First-principles data

When In2S2Te (I41md, tetragonal) is calculated with LDA, the conduction-band effective mass is 0.21 m_e.
When SnSi3O8 (Cmmm, orthorhombic) ([010], [001] shear strain component = +1.12%) is calculated with GLLB-SC, the conduction-band effective mass is 0.41 m_e.
When Al8Se5S3 (Pm) is calculated with PBE+D3(BJ) (remark: doubtful), the conduction-band effective mass is 0.49 m_e.
We ran r2SCAN on Tl2CO3 (C2/m, monoclinic) ((010) plane strained biaxially by +4.5%, remaining dimensions unchanged) (remark: doubtful) and found that its conduction-band effective mass is 0.78 m_e.
We ran r2SCAN on CsSnClIBr (P4/mmm) (-2.4% uniaxial strain along [100]) (remark: doubtful: the gap is so narrow that the bands may be inverted) and found that its conduction-band effective mass is 0.07 m_e.
We ran rSCAN on glaserite K3NaS2O8 (ε_biax = +1.2% in the (10-10) plane) and found that its conduction-band effective mass is 0.51 m_e.
When In3GaTe2S2 (P3m1) (+0.75% biaxial strain in the (0001) plane) is calculated with PBE+D3(BJ), the conduction-band effective mass is 0.09 m_e.
When SiSe2 (P6222, hexagonal) is calculated with PBE, the conduction-band effective mass is 0.16 m_e.
We ran LDA on cubic ScPb2TaO6 (Fm-3m) and found that its conduction-band effective mass is 0.26 m_e.
We ran rev-vdW-DF2 on Ge4SSe2Te (Pm) (remark: doubtful) and found that its conduction-band effective mass is 0.25 m_e.
When GaAlBSb3 (C2221, orthorhombic) is calculated with PBE, the conduction-band effective mass is 0.07 m_e.
We ran LDA on KMgYN2 (P-4m2) (at 4 GPa) and found that its conduction-band effective mass is 0.33 m_e.
When Al3AsP2 (P3m1, trigonal) is calculated with r2SCAN, the conduction-band effective mass is 0.32 m_e.
We ran PBE on LiAgTaNbO6 (R3, rhombohedral) (remark: doubtful) and found that its conduction-band effective mass is 1.31 m_e.
When LiInHf2O6 (Pmm2, orthorhombic) (external pressure of 12 GPa) is calculated with rev-vdW-DF2, the conduction-band effective mass is 0.51 m_e.
We ran rVV10 on GeSc4Te7 (P-3m1, trigonal) and found that its conduction-band effective mass is 0.69 m_e.
When wurtzite AlN (uniaxial strain ε = +1% along [0001]) is calculated with mBJ, the conduction-band effective mass is 0.33 m_e.
When Ga2AlBN4 (Pm, monoclinic) (constrained to the In2AlBN4 lattice) is calculated with LDA, the conduction-band effective mass is 0.22 m_e.
We ran PBEsol on Na2PdC2 (P-3m1) (+2.4% biaxial strain in the (0001) plane) and found that its conduction-band effective mass is 0.21 m_e.
When Al2PAs (P3m1) is calculated with revPBE+D3(BJ), the conduction-band effective mass is 0.32 m_e.
When pyrochlore-type La2Zr2O7 (uniaxial strain ε = -1% along [111]) is calculated with PBEsol, the conduction-band effective mass is 0.97 m_e.
When Mg3CdZn2S6 (P3m1, trigonal) is calculated with PBE, the conduction-band effective mass is 0.20 m_e.
When anatase TiO2 (I41/amd) (-3% biaxial strain in the (100) plane, other dimensions held) is calculated with r2SCAN, the conduction-band effective mass is 0.57 m_e. Measurements on unstrained TiO2 (anatase, I41/amd) find an electron mass of 1 m_e (approximate).
We ran PBE+D3(BJ) on Mg3Cd2Zn3Te8 (Cmm2, orthorhombic) and found that its conduction-band effective mass is 0.12 m_e.